Calculated properties

| formula | system | functional | remark | result |
|---|---|---|---|---|
| aqueous Si-N scission with F⁻ as the etching species (SiF3-NHSi(CH3)3 cluster for SiCN) | 3 further explicit waters, etchant at 1 mol/L, associative path | PBE0-D3(BJ)/SMD//B3LYP-D4 | this method missed its lab check | ΔG(INT3, adduct) vs. separated reactants at 25 °C -35.6 kJ mol⁻¹; Gibbs free energy change at 25 °C on going from the separated reactants to transition state 4 (breaking of the Si-N bond) -9.5 kJ mol⁻¹; G(product complex) − G(separated reactants) at 25 °C -36.8 kJ mol⁻¹ |
| reaction SiF3-OTi(OH)3 + H2O assisted by H3PO4 (aqueous Si–O cleavage, Ti silicate cluster model) | 3 further explicit waters, etchant at 1 mol/L, associative path | LC-ωPBE-D3(BJ)/SMD//B3LYP-D4 | this method missed its lab check; includes the metal's uptake of water; the metal may hold too few waters; forms with a further bridge, which can be much lower, were left out | ΔG(INT3, adduct) vs. separated reactants at 25 °C 3.0 kJ mol⁻¹; ΔG(TS4) vs. separated reactants (Si-O breaks, H transfer, 25 °C) 32.7 kJ mol⁻¹; G(product complex) − G(separated reactants) at 25 °C 15.9 kJ mol⁻¹ |
| HF-induced splitting of SiF3-OSi(OH)3 (SiO2 model cluster) at its Si–O bond under aqueous conditions | 6 further explicit waters, etchant at 1 mol/L, associative path | ωB97M-V/SMD//B3LYP-D4 | this method missed its lab check | ΔG(INT3, adduct) vs. separated reactants at 25 °C -18.1 kJ mol⁻¹; ΔG(TS4) vs. separated reactants (Si-O breaks, H transfer, 25 °C) 7.1 kJ mol⁻¹; G(product complex) − G(separated reactants) at 25 °C -2.4 kJ mol⁻¹ |
| Si(NH2)(OH)2-NHSiH3 + NH4⁺/HF2⁻ reaction in water (Si–N cleavage, silicon nitride cluster model) | 3 further explicit waters, etchant at 1 mol/L, its parts already together, associative path | LC-ωPBE-D3(BJ)/SMD//B3LYP-D4 | this method missed its lab check | ΔG(INT3, adduct) vs. separated reactants at 25 °C 4.7 kJ mol⁻¹; Gibbs free energy change at 25 °C on going from the separated reactants to transition state 4 (breaking of the Si-N bond) 13.1 kJ mol⁻¹; G(product complex) − G(separated reactants) at 25 °C -54.4 kJ mol⁻¹ |
| Si–N scission reaction between F⁻ and a water-solvated silicon nitride cluster (SiF3-NHSiH3) | 6 further explicit waters, etchant at 1 mol/L, associative path | ωB97M-V/C-PCM//B3LYP-D4 | this method missed its lab check | ΔG(INT3, adduct) vs. separated reactants at 25 °C -6.3 kJ mol⁻¹; ΔG of adduct intermediate IM4 with respect to the separate reactants at 25 °C -59.5 kJ mol⁻¹; Gibbs energy change from the separated reactants to the fifth transition state (Si–N bond rupture) at 25 °C -43.7 kJ mol⁻¹; G(product complex) − G(separated reactants) at 25 °C -58.6 kJ mol⁻¹ |
| Si–N bond scission in aqueous SiF3-N(CH3)SiH3, a molecular model of SiCN, by H2O with the aid of H3PO4 | 3 further explicit waters, etchant at 1 mol/L, associative path | r2SCAN-D4/SMD//B3LYP-D4 | this method missed its lab check | ΔG(INT3, adduct) vs. separated reactants at 25 °C -42.3 kJ mol⁻¹; ΔG(TS4) vs. separated reactants (Si-O breaks, H transfer, 25 °C) 4.8 kJ mol⁻¹; ΔG of adduct intermediate IM4 with respect to the separate reactants at 25 °C -19.3 kJ mol⁻¹; G(product complex) − G(separated reactants) at 25 °C -36.6 kJ mol⁻¹ |
| aqueous cleavage of the Si-N bond of the silicon-rich nitride cluster model Si(SiH3)2(NH2)-NHSiH3 by OH⁻ | 3 further explicit waters, etchant at 1 mol/L, associative path | LC-ωPBE-D3(BJ)/SMD//B3LYP-D4 | this method missed its lab check | ΔG(INT3, adduct) vs. separated reactants at 25 °C 26.5 kJ mol⁻¹; ΔG of adduct intermediate IM4 with respect to the separate reactants at 25 °C 46.2 kJ mol⁻¹; Gibbs energy of the fifth transition state relative to the separated reactants (2 Si-N bonds break and H transfer, 25 °C) 50.5 kJ/mol; G(product complex) − G(separated reactants) at 25 °C -18.8 kJ mol⁻¹ |
| Si–O bond-breaking reaction of H3PO4 with the gallium silicate cluster SiF3-OGa(OH)2(H2O) in water | 3 further explicit waters, etchant at 1 mol/L, associative path | LC-ωPBE-D3(BJ)/SMD//B3LYP-D4 | this method missed its lab check; includes the metal's uptake of water; the metal may hold too few waters; forms with a further bridge, which can be much lower, were left out | ΔG(INT3, adduct) vs. separated reactants at 25 °C -20.4 kJ mol⁻¹; ΔG of adduct intermediate IM4 with respect to the separate reactants at 25 °C -14.6 kJ mol⁻¹; Gibbs energy change from the separated reactants to the fifth transition state (Si–O bond rupture) at 25 °C 14.7 kJ mol⁻¹; G(product complex) − G(separated reactants) at 25 °C -7.5 kJ mol⁻¹ |
| Ti–O bond-breaking reaction in the etching of TiO2 by aqueous HF2⁻ with NH4⁺, modeled by the Ti(OH)3-OTi(OH)3 cluster | 3 further explicit waters, etchant at 1 mol/L, its parts already together, a path on which the metal first binds the new group | ωB97M-V/SMD//B3LYP-D4 | this method missed its lab check; includes the metal's uptake of water; the metal may hold too few waters; forms with a further bridge, which can be much lower, were left out | ΔG of INT3 vs. separated reactants (bond intact, new ligand other than H2O on the metal, 25 °C) -48.8 kJ mol⁻¹; Gibbs free energy change at 25 °C on going from the separated reactants to transition state 4 (breaking of the Ti-O bond) -22.3 kJ mol⁻¹; G(product complex) − G(separated reactants) at 25 °C -31.6 kJ mol⁻¹ |